Simulation summary

## NbN (P-62m, hexagonal), molybdenum on the niobium site (Mo_Nb) (3-fold site), 1 of 18 replaced
DFT-r2SCAN results
cell parameter a: 5.222 Å
c-axis lattice parameter: 2.904 Å
average distance from the dopant site to its 3 nearest neighbors: 2.008 Å
lattice volume change on a per-atom basis: -0.304 %